Simulation summary

Formula, Case, Theory, Remark, Result
In-Ga-O in the amorphous phase (In:Ga at. ratio 1:5), "O atom (bonded to 3 Ga; 3.81 Å from the defect) at interstitial H (charge -1; as a hydroxyl; nearest metals Ga at 2.6 Å, In at 2.7 Å, Ga at 2.8 Å, Ga at 2.9 Å and Ga at 3.2 Å)", HSE06 on r2SCAN geometries, "such values missed their lab check; a learned potential made the glass; metals trap two of the electrons, and in HSE06 such forms are almost never as stable as charge +1; includes a lasting rearrangement of the glass", quadrupole coupling C_Q of ¹⁷O 4.67 MHz
amorphous In2O3, "O atom (bonded to 4 In; 1.92 Å from the defect) at interstitial H (charge +1; as a hydroxyl; nearest metals In at 2.6 Å, In at 2.7 Å, In at 2.8 Å, In at 2.9 Å and In at 2.9 Å)", DFT-r2SCAN, such values missed their lab check; a learned potential made the glass, quadrupole coupling C_Q of ¹⁷O -2.13 MHz; field-gradient asymmetry η 0.54
Ga-Zn-O in the amorphous phase (Ga:Zn at. ratio 2:1), "O atom (bonded to 2 Ga and 1 Zn; 3.65 Å from the defect) at an O vacancy holding one H (charge +1; as H on metal; the missing O was bonded to 2 Ga and 1 Zn; nearest metals Ga at 1.9 Å, Zn at 2.0 Å, Ga at 2.5 Å, Ga at 2.5 Å and Zn at 3.5 Å)", LAK on r2SCAN geometries, such values missed their lab check; a learned potential made the glass; includes a lasting rearrangement of the glass, quadrupole coupling C_Q of ¹⁷O 4.99 MHz
amorphous Ga-Zn oxide (Ga:Zn = 5:1), "O atom (bonded to 3 Ga; 2.90 Å from the defect) at interstitial H (charge -1; as a hydroxyl; nearest metals Ga at 2.4 Å, Ga at 2.5 Å, Ga at 2.6 Å, Ga at 2.6 Å and Ga at 2.9 Å)", LAK on r2SCAN geometries, such values missed their lab check; a learned potential made the glass; metals trap two of the electrons; includes a lasting rearrangement of the glass, quadrupole coupling C_Q of ¹⁷O 5.19 MHz
"amorphous multicomponent oxide with In, Ga and Zn cations in a mole ratio of 1:2:1", "O atom (bonded to 2 Ga and 1 Zn at 1.83 to 1.92 Å), defect-free, quenched sample 5", LAK on r2SCAN geometries, such values missed their lab check; a learned potential made the glass, quadrupole coupling C_Q of ¹⁷O -4.00 MHz
"amorphous multicomponent oxide with In, Ga and Zn cations in a mole ratio of 3:2:1", "O atom (bonded to 3 In and 1 Zn at 2.11 to 2.22 Å), defect-free, quenched sample 6", LAK on r2SCAN geometries, "such values missed their lab check; a learned potential made the glass; the sign means little, as η is near 1", quadrupole coupling C_Q of ¹⁷O -3.24 MHz
amorphous In-Ga oxide (In:Ga = 2:1), "O atom (bonded to 1 In and 2 Ga; to 2 In and 2 Ga without the defect; 3.93 Å from the defect) at interstitial H (charge -1; as a hydroxyl; nearest metals Ga at 2.5 Å, In at 2.6 Å, In at 2.7 Å, Ga at 2.8 Å and In at 3.5 Å)", HSE06 on r2SCAN geometries, "such values missed their lab check; a learned potential made the glass; it may ionize in a larger cell; metals trap two of the electrons, and in HSE06 such forms are almost never as stable as charge +1", quadrupole coupling C_Q of ¹⁷O 4.15 MHz
Ga-Zn-O in the amorphous phase (Ga:Zn at. ratio 1:2), "O atom (bonded to 1 Ga and 2 Zn; 3.45 Å from the defect) at an O vacancy holding one H (charge -1; as H on metal; the missing O was bonded to 1 Ga and 2 Zn; nearest metals Zn at 1.5 Å, Ga at 1.6 Å, Zn at 1.9 Å, Ga at 3.2 Å and Zn at 3.2 Å)", LAK on r2SCAN geometries, "such values missed their lab check; a learned potential made the glass; metals trap two of the electrons, and in HSE06 such forms are almost never as stable as charge +1; the sign means little, as η is near 1", quadrupole coupling C_Q of ¹⁷O 4.44 MHz
amorphous In-Ga oxide (In:Ga = 1:2), "O atom (bonded to 1 In and 3 Ga; to 3 Ga without the defect; 2.43 Å from the defect) at interstitial H (charge -1; as H on metal; nearest metals Ga at 1.7 Å, In at 2.1 Å, Ga at 2.5 Å, Ga at 3.1 Å and Ga at 3.4 Å)", LAK on r2SCAN geometries, such values missed their lab check; a learned potential made the glass; usually not the lowest form at this charge, quadrupole coupling C_Q of ¹⁷O 2.88 MHz
Ga-Zn-O in the amorphous phase (Ga:Zn at. ratio 1:5), "O atom (bonded to 4 Zn; 3.58 Å from the defect) at an O vacancy holding two H (charge 0; as two H on metals; the missing O was bonded to 2 Ga and 1 Zn; nearest metals Ga at 1.8 Å, Zn at 2.0 Å, Ga at 2.8 Å, Zn at 3.2 Å and Zn at 3.3 Å)", HSE06 on r2SCAN geometries, such values missed their lab check; a learned potential made the glass; includes a lasting rearrangement of the glass, quadrupole coupling C_Q of ¹⁷O 2.24 MHz
"amorphous multicomponent oxide with In, Ga and Zn cations in a mole ratio of 3:1:1", "O atom (bonded to 2 In and 3 Zn at 2.06 to 2.49 Å), defect-free, quenched sample 8", r2SCAN with semicore states, such values missed their lab check; a learned potential made the glass, quadrupole coupling C_Q of ¹⁷O -2.15 MHz
"amorphous multicomponent oxide with In, Ga and Zn cations in a mole ratio of 1:4:1", "O atom (bonded to 2 Ga and 1 Zn; 3.05 Å from the defect) at interstitial H (charge -1; as a hydroxyl; nearest metals Zn at 2.3 Å, Ga at 2.3 Å, In at 2.5 Å, Ga at 2.8 Å and Ga at 3.0 Å)", DFT-r2SCAN, "such values missed their lab check; a learned potential made the glass; metals trap two of the electrons, and in HSE06 such forms are almost never as stable as charge +1", quadrupole coupling C_Q of ¹⁷O 4.69 MHz; field-gradient asymmetry η 0.27
"amorphous multicomponent oxide with In, Ga and Zn cations in a mole ratio of 2:3:1", "O atom (bonded to 1 Ga and 2 Zn; 2.91 Å from the defect) at interstitial H (charge -1; as H on metal; nearest metals In at 1.7 Å, Zn at 2.7 Å, Zn at 2.9 Å, Ga at 3.3 Å and Ga at 3.8 Å)", LAK on r2SCAN geometries, such values missed their lab check; a learned potential made the glass; usually not the lowest form at this charge; includes a lasting rearrangement of the glass, quadrupole coupling C_Q of ¹⁷O 3.39 MHz
Ga-Zn-O in the amorphous phase (Ga:Zn at. ratio 1:1), "O atom (neighbours Ga at 1.79 Å (which has 4 O), Zn at 1.92 Å (4 O), Zn at 1.97 Å (4 O); 2.52 Å from the defect) at an O vacancy holding one H (charge -1; as H on metal; the missing O was bonded to 2 Ga and 1 Zn; nearest metals Ga at 1.2 Å, Ga at 1.8 Å, Zn at 2.1 Å, Ga at 3.4 Å and Ga at 3.7 Å)", DFT-r2SCAN, "such values missed their lab check; a learned potential made the glass; metals trap two of the electrons; the sign means little, as η is near 1", quadrupole coupling C_Q of ¹⁷O -6.30 MHz; field-gradient asymmetry η 0.95
In-Zn-O in the amorphous phase (In:Zn at. ratio 1:2), "O atom (bonded to 2 In and 2 Zn; 3.66 Å from the defect) at an O vacancy (charge 0; the missing O was bonded to 2 In and 1 Zn; nearest metals In at 1.6 Å, Zn at 1.6 Å, In at 2.1 Å, Zn at 2.9 Å and Zn at 3.2 Å)", DFT-r2SCAN, such values missed their lab check; a learned potential made the glass, quadrupole coupling C_Q of ¹⁷O 3.91 MHz; field-gradient asymmetry η 0.04
In-Zn-O in the amorphous phase (In:Zn at. ratio 1:3), "O atom (bonded to 1 In and 3 Zn; 2.60 Å from the defect) at an O vacancy holding one H (charge -1; as H on metal; the missing O was bonded to 1 In and 3 Zn; nearest metals In at 1.5 Å, Zn at 1.8 Å, Zn at 1.9 Å, Zn at 2.2 Å and In at 3.3 Å)", HSE06 on r2SCAN geometries, "such values missed their lab check; a learned potential made the glass; it may ionize in a larger cell; metals trap two of the electrons, and in HSE06 such forms are almost never as stable as charge +1", quadrupole coupling C_Q of ¹⁷O -1.92 MHz
"amorphous multicomponent oxide with In, Ga and Zn cations in a mole ratio of 2:1:3", "O atom (bonded to 3 In and 1 Ga at 1.89 to 2.43 Å), defect-free, quenched sample 4", r2SCAN with semicore states, such values missed their lab check; a learned potential made the glass, quadrupole coupling C_Q of ¹⁷O 3.39 MHz
"amorphous multicomponent oxide with In, Ga and Zn cations in a mole ratio of 3:1:2", "O atom (bonded to 4 In and 1 Zn; to 3 In and 1 Zn without the defect; 3.08 Å from the defect) at an O vacancy (charge 0; the missing O was bonded to 4 In; nearest metals In at 2.0 Å, In at 2.1 Å, In at 2.2 Å, In at 2.6 Å and Ga at 3.5 Å)", DFT-r2SCAN, such values missed their lab check; a learned potential made the glass; includes a lasting rearrangement of the glass, quadrupole coupling C_Q of ¹⁷O 2.97 MHz; field-gradient asymmetry η 0.34
amorphous In-Ga-Zn oxide (In:Ga:Zn = 1:1:4), "O atom (bonded to 1 In and 3 Zn; to 2 In and 2 Zn without the defect; 2.72 Å from the defect) at an O vacancy (charge +2; the missing O was bonded to 4 Zn; nearest metals Zn at 1.9 Å, Zn at 2.0 Å, Zn at 2.2 Å, Zn at 2.5 Å and Zn at 3.4 Å)", LAK on r2SCAN geometries, such values missed their lab check; a learned potential made the glass; includes a lasting rearrangement of the glass, quadrupole coupling C_Q of ¹⁷O 2.84 MHz
In-Ga-O in the amorphous phase (In:Ga at. ratio 1:1), "O atom (bonded to 2 In and 1 Ga; 2.59 Å from the defect) at an O vacancy holding one H (charge -1; as H on metal; the missing O was bonded to 2 In and 1 Ga; nearest metals Ga at 1.5 Å, In at 1.8 Å, In at 2.3 Å, Ga at 3.0 Å and Ga at 3.3 Å)", DFT-r2SCAN, "such values missed their lab check; a learned potential made the glass; it may ionize in a larger cell; metals trap two of the electrons, and in HSE06 such forms are almost never as stable as charge +1", quadrupole coupling C_Q of ¹⁷O 5.56 MHz; field-gradient asymmetry η 0.20
"amorphous multicomponent oxide with In, Ga and Zn cations in a mole ratio of 2:1:2", "O atom (bonded to 1 In, 1 Ga and 2 Zn; 3.93 Å from the defect) at interstitial H (charge +1; as a hydroxyl; nearest metals Zn at 2.5 Å, Ga at 2.5 Å, Zn at 2.5 Å, In at 2.7 Å and In at 2.7 Å)", DFT-r2SCAN, such values missed their lab check; a learned potential made the glass; includes a lasting rearrangement of the glass, quadrupole coupling C_Q of ¹⁷O 3.08 MHz; field-gradient asymmetry η 0.63
"amorphous multicomponent oxide with In, Ga and Zn cations in a mole ratio of 1:3:6", "O atom (bonded to 2 In and 1 Ga; 2.40 Å from the defect) at interstitial H (charge +1; as a hydroxyl; nearest metals Ga at 2.4 Å, Ga at 2.5 Å, Zn at 2.8 Å, In at 3.4 Å and Zn at 3.5 Å)", DFT-r2SCAN, such values missed their lab check; a learned potential made the glass, quadrupole coupling C_Q of ¹⁷O 2.21 MHz; field-gradient asymmetry η 0.69
amorphous In-Zn oxide (In:Zn = 1:5), "O atom (neighbours Zn at 1.94 Å (which has 4 O), Zn at 1.99 Å (4 O), In at 2.11 Å (5 O), In at 2.30 Å (5 O); 2.43 Å from the defect) at an O vacancy holding one H (charge +1; as H on metal; the missing O was bonded to 2 In and 2 Zn; nearest metals Zn at 2.0 Å, In at 2.2 Å, Zn at 2.3 Å, In at 2.4 Å and In at 2.8 Å)", LAK on r2SCAN geometries, such values missed their lab check; a learned potential made the glass, quadrupole coupling C_Q of ¹⁷O -1.43 MHz; field-gradient asymmetry η 0.54
Ga₂O₃ (amorphous), "O atom (of a hydroxyl; neighbours Ga at 1.98 Å (which has 5 O), Ga at 2.01 Å (5 O); H at 0.970 Å; 0.97 Å from the defect) at interstitial H (charge -1; as a hydroxyl; nearest metals Ga at 2.4 Å, Ga at 2.5 Å, Ga at 2.8 Å, Ga at 3.0 Å and Ga at 3.0 Å)", DFT-r2SCAN, "such values missed their lab check; a learned potential made the glass; metals trap two of the electrons; includes a lasting rearrangement of the glass; the sign means little, as η is near 1", quadrupole coupling C_Q of ¹⁷O 6.89 MHz; field-gradient asymmetry η 0.87